DFT results

1. C at the Σ13 (510)[001] symmetric tilt grain boundary in fcc Cu, one solute atom per 0.98 nm²: r²SCAN (remark: not checked against measurements) free-surface segregation energy from an interstitial site in bulk Cu (negative if bound), solute left where the cleavage finds it -1.08 eV
2. H at the coincidence interface of Cu(111) with Ru(0001), one solute atom per 0.72 nm², matched at 13:12 surface cells, rotated by 16.1°, Ru strained by -2.7% and -2.7%: r²SCAN (remark: not checked against measurements; an idealized interface, with no sites tried inside the Ru; the conductor would break within itself first) free-surface segregation energy from an interstitial site in bulk Cu (negative if bound) (solute on the Ru fracture surface) -1.03 eV